Calculated properties

| formula | case | functional | remark | result |
|---|---|---|---|---|
| reaction TiCpCl2* + AlH3Cl* → TiHCpCl2* + AlH2Cl* on Al-terminated γ-TiAl(110) | - | harmonic transition-state theory on rev-vdW-DF2 | this method missed its lab check on barriers; a bond is so stretched that an adsorbate may be little more than its pieces; the barrier may be far too high, as the path may not begin at the reactant's lowest pose; further bonds break past the saddle | base-10 logarithm of the per-site forward rate constant in s⁻¹ at 200 °C and unit coverages 9.0; base-10 logarithm of the per-site forward rate constant in s⁻¹ at 300 °C and unit coverages 9.7; base-10 logarithm of the per-site forward rate constant in s⁻¹ at 400 °C and unit coverages 10.1; log10 of the reverse rate coefficient in s⁻¹ per surface site at 300 °C, for unit coverages of the reacting species 9.3 |
| Ca–Fe pair (neutral atoms, isolated) | putative electronic ground state | scalar-relativistic r2SCAN | - | highest occupied one-electron energy level at an internuclear separation of 0.5 Å -3.18 eV; highest occupied one-electron energy level at an internuclear separation of 0.6 Å -3.96 eV; highest occupied one-electron energy level at an internuclear separation of 0.7 Å -3.89 eV; highest occupied one-electron energy level at an internuclear separation of 0.8 Å -4.51 eV; highest occupied one-electron energy level at an internuclear separation of 0.9 Å -6.15 eV; highest occupied one-electron energy level at an internuclear separation of 1 Å -5.31 eV |
| interstitial O2 molecule in 1:1:2 amorphous In-Ga-Zn oxide (ratio In:Ga:Zn) | void-adjacent site where it sits as triplet O2 in charge state 0, neither O bonded to a metal, EF at the CBM, relative to O2 gas | HSE06 (relaxed in HSE06) | a learned potential made the glass; not checked against measurements, and a related check on crystals missed; without dispersion; one site in one model | formation energy at charge 0 0.46 eV; formation energy at charge -1 0.15 eV; formation energy at charge -2 -0.28 eV |
| AlCl3 adsorbed on Ge(100)-(2×1), with one H on each dimer atom | coverage 0.78 per nm², intact | r2SCAN+rVV10 | not checked against measurements | adsorption energy E_ads, with ½ E(Al2Cl6) as the adsorbate reference -0.15 eV |
| the bcc Mo(110) / 3 atomic planes of Ta-terminated rock-salt TaN(111) / bcc Mo(110) junction | listed from the bottom up, matched at 6:5:6 surface cells, strained by up to 0.9%, each crystal's close-packed rows turned from the last one's by 19° then 19° | r²SCAN | an idealized interface | interlayer separation, TaN to upper molybdenum 2.40 Å; shortest interfacial N-Mo distance, TaN to top Mo 3.71 Å; shortest interfacial Ta-Mo distance, TaN to top Mo 2.62 Å |
| H-covered Si0.75Ge0.25(001) 2×1 surface, epitaxially strained by −1.0% to match Si | reaction H* + H* → H2(g) (recombinative desorption) at the two atoms of one dimer (Si-H and Si-H), surface cell area 2.36 nm² | rev-vdW-DF2//r2SCAN+rVV10 | not checked against measurements; one random arrangement of the alloy | ΔE_rxn (separated products) 1.91 eV; ΔE_rxn (adsorbed products, before desorption) 1.85 eV; product desorption energy 0.06 eV |
| the reaction CH3CH2CH* → CH3CH2C* + H* on Ru/Si-terminated CsCl-type RuSi(110) | - | harmonic transition-state theory on optB88-vdW//rev-vdW-DF2 | the same calculation in rev-vdW-DF2 missed its lab check on barriers | log10 of the rate constant of the forward reaction in s⁻¹ at 200 °C 11.4; log10 of the rate constant of the forward reaction in s⁻¹ at 300 °C 11.7; log10 of the rate constant of the forward reaction in s⁻¹ at 400 °C 11.9; log10 of the reverse rate coefficient in s⁻¹ per surface site at 300 °C, for unit coverages of the reacting species 9.4 |
| Ag(111)-supported Cu6 cluster | unreacted with the surface | PBEsol | the same calculation in r2SCAN+rVV10 missed its lab check | energy of the heaped or upright form less the flat-lying form 0.12 eV |